DFT results

HSE06 ΔSCF on r²SCAN+rVV10 geometries gives a surface Al atom (bonded to 4 O, and to O of the adsorbate; 0.7 Å below the adsorbate-free surface's top heavy atom) beside intact adsorbed acetic acid on hydroxylated α-Al2O3(1-102) substrate with 4.1 × 10¹⁴ terminal and 4.1 × 10¹⁴ bridging OH groups per cm² (areal coverage of 0.82 per square nanometer) (remark: its calibration, in a metal, may not carry over; a bond of the surface opens) an Al 2p3/2 BE (vs. E_vac of the adsorbate-free surface, one-point calibration to experiment) of 79.69 eV.
PBEsol ΔSCF on r²SCAN+rVV10 geometries predicts that a surface Al atom (bonded to 3 N, and to Cl of the adsorbate; 1.8 Å below the adsorbate-free surface's top heavy atom; one of 2 alike) beside intact adsorbed SiH2Cl2 on (0001)-oriented AlN with three-quarters of a monolayer of fluorine atoms, referenced to the topmost aluminum layer (areal coverage of 1.00 per square nanometer) (remark: its lab check passed, but had no case like this; the slab has an unscreened polarization field; the slab's own field lowers the top's lines by roughly 0.55 eV against the substrate's; its calibration, in a metal, may not carry over; at best metastable, as a reacted form is lower; a bond of the surface opens) has an Al 2p3/2 BE (vs. E_vac of the adsorbate-free surface, one-point calibration to experiment) of 80.24 eV.
RPBE ΔSCF on r²SCAN+rVV10 geometries predicts that a surface Al atom (bonded to 9 Al, and to Al of the adsorbate; level with the adsorbate-free surface's top heavy atom; one of 3 alike) beside the adsorbed product of the step AlMe2* → AlMe* + Me* (earlier: AlMe3 monomer dissociates at its bond to Me) on bare Al(111) (coverage 0.91 per nm²) (remark: its lab check passed, but had no case like this; the product may have lower forms) has an Al 2p3/2 BE (vs. EF, one-point calibration to experiment) of 72.48 eV and an Al 2p3/2 binding energy shift relative to the substrate peak of -0.17 eV.